DFT results

compound & symmetry & method & result \\
\hline
Ga3AlO6 & Ia-3 & DFT (r2SCAN) & G 105 GPa; Young modulus 270 GPa \\
Pt8Ce & R32, rhombohedral & DFT (r2SCAN) & bulk modulus K 220 GPa \\